Ca₄Cl₃FAt₄ [I-42m, no. 121] by DFT-PBEsol => calculated band gap 2.90 eV